Formula	Symmetry	Case	Theory	Remark	Result
reaction Hf(HN(CH3)2)Cp(NH)* → HfCp(NH)* + HN(CH3)2* on Hf/N-terminated HfN(100)	-	-	optB88-vdW//rev-vdW-DF2	this method puts whole depositions too far uphill	reaction energy (each species adsorbed separately) -0.71 eV
p(2×2) asymmetric-dimer phase of bare Ge(100)	-	band of the antisymmetric Si-C stretch of CH3 bonded to Si (mixed with the rock of CH3 bonded to Si; one mode per cell) at the reacting site after the step SiMe3(NMe2) → SiMe3* + NMe2*, simulation cell of 1.3 nm²	DFT-PBEsol	not checked against measurements; the product may have lower forms	infrared intensity (per cell, field normal to the surface) 0.0 km/mol
reaction Ru(hfac)2(CO)2* → Ru(hfac)(CO)2* + hfac* on Ru(0001) precovered with 5.0 O per nm²	-	1.59 nm² cell, hfac: hexafluoroacetylacetonate	optB88-vdW//rev-vdW-DF2	the same calculation in rev-vdW-DF2 missed its lab check on clean surfaces' barriers; the barrier may be too high, as the path starts above the reactants' lowest state; DFT didn't follow the whole path	activation barrier from the adsorbed reactant 1.16 eV
the reaction AlH(dmap)* → AlH* + dmap* on Al-terminated Ni2Al3(10-11)	-	dmap: 1-dimethylamino-2-propoxide	harmonic transition-state theory on RPBE//rev-vdW-DF2	DFT didn't follow the whole path	log10 of the forward rate constant in s⁻¹ (200 °C) 3.8; log10 of the forward rate constant in s⁻¹ (300 °C) 5.4; log10 of the forward rate constant in s⁻¹ (400 °C) 6.6; log10 of the backward rate constant in s⁻¹ (300 °C, per site at unit coverages) 4.5
amorphous mixed oxide of indium, gallium and zinc in the atomic proportions 3:1:1	-	H atom (of a hydroxyl; nearest O at 0.969 and 2.46 Å; its O has Ga at 2.16 Å (which has 5 O), In at 2.20 Å (6 O), In at 2.20 Å (6 O); H at 2.05 Å) at an O vacancy holding two H (charge +2; as one H on metal and a hydroxyl; the missing O was bonded to 4 In; nearest metals In at 2.1 Å, In at 2.5 Å, In at 2.6 Å, In at 3.1 Å and In at 3.7 Å)	LAK on r²SCAN geometries	such values missed their lab check, which had only other elements; a learned potential made the glass	quadrupole coupling C_Q of ²H 0.286 MHz; field-gradient asymmetry η 0.03
4H-carborundum	-	pair made of a Si-site vacancy and the F interstitial, at a hexagonal (h) Si lattice site, total spin moment 0 μB in the +1 charge state and 1 μB in the 0 charge state	DFT-r2SCAN	the same atoms are lower as another defect; the spin is unsure; such values missed their lab check	emission width at 0 K (electron capture at charge +1) 0.30 eV
O_i near the SiO2/4H-SiC interface on the polar c-plane faces	-	5.0 Å into the amorphous SiO2 from interface 2, the C face, (000-1), of 4H-SiC against SiO2, bonded to 2 Si at charge 0, bonded to 2 Si at charge -2, Fermi level at the VBM of 4H-SiC, against O2 molecules	DFT-HSE06	one site in one model; its depth differs with its charge; not checked against measurements	formation energy (charge -1) 3.40 eV
Si–Si bond rupture in aqueous medium with F⁻ as the etching species (silicon represented by the cluster SiH(SiH3)2–SiH3)	-	microsolvated by 4 extra waters, 1 mol/L etchant, associative route, not the most favorable path found	ωB97M-V/C-PCM//B3LYP-D4	this method missed its lab check	Gibbs energy barrier at 25 °C (largest rise from the reactants or any minimum reached first) 105.1 kJ/mol
entrance-channel complex of the gas-phase RuClF4 + HCl → RuCl2F3 + HF protolysis	-	multiplicity = 4	r²SCAN-D4//ωB97X-D3(BJ)	not checked against measurements	enthalpy at 298 K relative to the separated reactants -57.8 kJ/mol
molybdenum (Mo)	Im-3m	cleavage along the (210) plane, cleaved between atomic layers spaced 0.70 Å apart	DFT-r2SCAN	-	density of broken bonds 63.0 per nm²; longitudinal elastic stiffness along the plane's normal 448 GPa
bare GaN(10-10)	-	ordered monolayer of the phosphonic acid C12H27O3P (R-PO(OH)2 → RPO3H* + H*, R = dodecyl, H* on a surface anion), 2.43 molecules per nm², 2 per cell	BEEF-vdW on rev-vdW-DF2 geometries	this kind of calculation missed its lab check; such changes were mostly too negative; protons moved, so the layer isn't quite the equation's product	change in work function on coating (the step in the vacuum level, with no band bending) 0.77 eV
indium gallium zinc oxide (InGaZnO4)	P2/m	pair made of a Ga-on-Zn antisite and an In-site vacancy, with an ordered cation distribution, In sublattice site surrounded by 6 O at 2.19 Å on average, net spin moment 2 μB when the charge is +2 and 1 μB when it is +1	HISS + one-dimensional multiphonon theory with HSE06 coupling	the same atoms are lower as another defect; other routes probably dominate; such values missed their lab check badly, and real capture can be far faster	direct multiphonon capture cross-section at 300 K (electron capture at charge +2) 5.5e-19 cm²
IrSi	Pnma	cleavage on the (001) plane, MnP-type structure, axes b < a < c, with a stepped cut in a cell of 5.54 × 6.50 Å	RPBE on rescaled r²SCAN geometries	not checked against measurements; may be of another magnetic state	relaxed work of separation (both faces together, for the lowest structure found in r2SCAN) 3.55 J/m²
amorphous Zn2SiO4	-	reaction Si-O + HCl → Si-Cl + H-O of one molecule with one Si-O bond, at one 1.63 Å bond picked for a low transition state, with the attacked Si bonded to 4 O, and the leaving O to 1 Si and 2 Zn at angles of 98° and 110° to the bond	r²SCAN on r²SCAN+rVV10 geometries	the same calculation in r2SCAN+rVV10 missed its lab check on reaction energies; a learned potential made the glass; other bonds change too; the search is unsure in glasses with a metal; the molecule splits at another bond first	reaction energy (from the free gas and the empty glass, negative if favourable) 1.80 eV
aqueous conversion of [Nb(C6H4O2)(C6H5O2)(OH)2(H2O)] (distorted octahedral, singlet, ligand bound by 3 phenolic O, protonated at phenolic O) to [NbO(C6H5O2)2(OH)(H2O)] (octahedral, singlet, ligand bound by 2 phenolic O and 1 phenolic OH, protonated at coordinated phenolic O and phenolic O)	-	balanced by liquid water; ligand, in any protonation state: catecholate	r²SCAN-D4/SMD//B3LYP-D4 with no outer waters	not checked against measurements	standard Gibbs energy change at 25 °C 21.0 kJ/mol
wolfram (W)	Pm-3n	vacancy-assisted Cd migration, occupying the W lattice site, associated with a missing W atom	DFT-r2SCAN	this method missed its lab check on differences between solutes	activation energy of diffusion with equilibrium vacancies 6.37 eV; activation energy of diffusion at a fixed vacancy concentration 2.61 eV
Ga2O3 glass	-	one triplet O2 molecule, at one cell's bottleneck, in a ring of 5 Ga and 5 O atoms, centred 1.44 Å from the nearest atom of the undisturbed glass, closest contact O to Ga 2.17 Å	transition-state theory on r²SCAN+rVV10	not checked against measurements; a learned potential made the glass; bonds of the glass change; the search can miss sites where the gas takes an electron or reacts; the gas is partly an ion, which semilocal DFT favours; uncertain by an order of magnitude or more; a real film may be far more permeable	log10 of the permeability in mol/(m s Pa) (that cell's, dilute gas, 25 °C) -68.0; log10 of the permeability in mol/(m s Pa) (that cell's, dilute gas, 200 °C) -48.8; log10 of the permeability in mol/(m s Pa) (that cell's, dilute gas, 400 °C) -39.0
SiClI on (010)-oriented NiSi with a mixed Ni/Si terminating layer (crystal axes chosen so that b < a < c)	-	-	rev-vdW-DF2	-	shortest bond from adsorbate Si to surface Si 2.33 Å; shortest bond from adsorbate I to surface Ni 2.67 Å; Cl-Si bond length within the adsorbate 2.08 Å; Si-I bond length within the adsorbate 2.57 Å
interstitial H near the Al2O3/Ge(001) interface	-	0.3 Å into the Ge from interface 2, the lower (001) face of Ge against Al2O3, bonded to 1 O at charge +1, bonded to 1 O at charge -1	DFT-HSE06	one site in one model	net spin moment (charge state +1) 0.00 μB; length of the H atom's shortest bond, to O (charge state +1) 0.965 Å; intrinsic atomic orbital (IAO) charge of the H atom (charge state +1) 0.41 e
a 4-atom Cu cluster on TiN(111), with a full layer of O in the places of the next N, and H on one O in three	-	lowest form found, unreacted with the surface	RPBE	the same calculation in r2SCAN+rVV10 missed its lab check; the intact adatom is only metastable; an idealized termination	energy to detach one atom as an isolated adatom 0.97 eV
bilayer of WSSe (Se-W-S from the bottom) on WSSe (S-W-Se from the bottom) sliding from AbA BcB to AbA CaC stacking	-	out-of-plane pressure of 4 GPa, stacking labeled bottom to top, anions in uppercase	r²SCAN+rVV10	not checked against measurements	energy of a shear domain wall (Frenkel-Kontorova model) 1.437 eV/nm; energy of a tensile domain wall (Frenkel-Kontorova model) 2.282 eV/nm; width of a tensile domain wall (Frenkel-Kontorova model) 4.61 nm
amorphous Si52N56H16 (a model of Si-rich SiN:H at 13 at.% H concentration)	-	one HF molecule, lowest-energy interstitial site of one cell, centre 2.29 Å from the nearest pristine host atom, shortest contact with the host H···N 1.62 Å	rev-vdW-DF2 on r²SCAN+rVV10 geometries	not checked against measurements; the glass is a bond-switching model; for the intact gas, which may also react with the glass	solution energy (from the free gas, negative if bound) -0.74 eV
Zn 3-atom cluster on α-cristobalite SiO2(101) with 4.9 F per square nanometre	-	lowest-energy geometry found, no chemical reaction with the support	DFT-PBEsol	the same calculation in r2SCAN+rVV10 missed its lab check; the flat form isn't level	binding energy per atom against isolated adatoms (positive if bound) 0.18 eV; energy to detach one atom as an isolated adatom 0.41 eV; energy per atom relative to the bulk metal 1.37 eV; binding energy per atom against free atoms (positive if bound) 0.21 eV
an adatom of W on free-standing monolayer WS2 (2H) under 4% biaxial tension	-	-	DFT-HSE06	the adatom has sunk in, nearly as a split interstitial; the same atoms are lower as another defect; a charge is only barely stable; such values missed their lab check	transition level above valence band (+1/0) 0.08 eV; transition level below conduction band (+1/0) 1.30 eV; transition level relative to the vacuum level (+1/0) -5.81 eV
bixbyite diindium trioxide	Ia-3	vanadium hopping between interstitial positions, path: the lowest for long-range travel, charge +3	DFT-r2SCAN	not checked against measurements	migration barrier 1.69 eV
RP-structured Ba4Zr3O10	-	(001) film at 0% biaxial strain, Cmce (No. 64, formerly Cmca)	DFT-PBEsol	not checked against measurements; its symmetry isn't settled	lowest zone-center optical phonon (34-atom cell, no LO-TO splitting) 18 cm-1; highest zone-center optical phonon (34-atom cell, no LO-TO splitting) 782 cm-1
bilayer of GaSe-type Ga2SeTe (Te-Ga-Ga-Se from the bottom) on ZrSe2 in AbC AbbA stacking	-	site letters run upward, cations lowercase and anions uppercase, layers constrained to equal in-plane lattice constants	rev-vdW-DF2 with spin-orbit coupling	not checked against measurements; rough, as the gap is nearly or fully closed	valence band maximum relative to the vacuum above (at Γ) -5.009 eV; share of the valence band maximum on layer 1 from the bottom 1 %; share of the valence band maximum on layer 2 from the bottom 99 %; conduction band minimum relative to the vacuum above (at M) -5.297 eV; share of the conduction band minimum on layer 1 from the bottom 98 %; share of the conduction band minimum on layer 2 from the bottom 2 %
elementary step CHC(C)CH(O)CC* + * → CHC(C)CHO* + C2* on Ir(100)	-	-	harmonic transition-state theory on r²SCAN+rVV10//rev-vdW-DF2	the same calculation in rev-vdW-DF2 missed its lab check on barriers	log10 of the forward rate constant in s⁻¹ (200 °C) 8.8; log10 of the forward rate constant in s⁻¹ (300 °C) 9.6; log10 of the forward rate constant in s⁻¹ (400 °C) 10.2; log10 of the backward rate constant in s⁻¹ (300 °C, per site at unit coverages) 6.5
a-SiO2 on a-InGaZnO4 (model 2)	-	O vacancy with added Cl (charge +1; 6.4 Å into the amorphous InGaZnO4 from the interface; nearest its centre are Cl at 0.0 Å, Ga at 2.3 Å and Ga at 2.5 Å) in a stack	PBEsol on HSE06 geometries	atoms' shifts narrowly missed their lab check; one small model of the interface; includes a wider rearrangement of the stack	initial-state Ga 2p binding-energy shift caused by the defect (one atom 2.3 Å from the defect's centre) 0.39 eV; initial-state Ga 2p binding-energy shift caused by the defect (one atom 2.5 Å from the defect's centre) 0.55 eV; initial-state O 1s binding-energy shift caused by the defect (one atom 2.9 Å from the defect's centre, the lower in value of 2 sorts there) -1.05 eV; initial-state O 1s binding-energy shift caused by the defect (one atom 2.9 Å from the defect's centre, the higher in value of 2 sorts there) 0.24 eV; initial-state In 3d binding-energy shift caused by the defect (one atom 3.0 Å from the defect's centre) -0.10 eV; initial-state O 1s binding-energy shift caused by the defect (one atom 3.0 Å from the defect's centre) 0.70 eV
cubic diamond (carbon)	-	pair made of a substitutional Mg dopant and a substitutional Sn dopant, charge +1, spin 1/2, about Cs symmetry, nucleus: C with 3 C at 1.49 to 1.61 Å, 1 Mg at 1.87 Å and 1 Sn at 2.31 Å, 3.11 Å from the atom with the most spin, mean of 2 alike	DFT-HSE06	-	isotropic ¹³C hyperfine coupling a 41.0 MHz; axial ¹³C hyperfine coupling b (A∥ = a + 2b) 17.4 MHz; net spin on the atom (in its Voronoi cell) 0.140 electrons; net s spin on the atom (in its PAW sphere) 0.009 electrons; net p spin on the atom (in its PAW sphere) 0.094 electrons
unpassivated ZrN(100) surface	-	etch step *NH + HF(g) → F (on 1 Zr) + *NH-H (HF splitting its H-F bond; once the site has reacted with 1 HF), cell area 1.36 nm²	transition-state theory on rev-vdW-DF2//r²SCAN+rVV10	not checked against measurements; a barrierless path may exist	log10 of the rate of crossing the barrier in s⁻¹ (from the gas at 1 Torr, per free site, 600 °C) 4.4; log10 of the rate constant of crossing the barrier in s⁻¹ (from the adsorbed state, 25 °C) -2.8; log10 of the rate constant of crossing the barrier in s⁻¹ (from the adsorbed state, 250 °C) 4.2; log10 of the rate constant of crossing the barrier in s⁻¹ (from the adsorbed state, 600 °C) 8.0
[Ir(C6H5N3)(H2O)5]³⁺(aq)	-	octahedral, singlet, ligand bound by 1 ring N, protonated at ring N; ligand, in any protonation state: benzotriazole	ωB97M-V/SMD//B3LYP-D4 with no outer waters	-	Wiberg bond order from Ir to the ligand's ring N 0.53; lowest Wiberg bond order from Ir to water 0.32; highest Wiberg bond order from Ir to water 0.39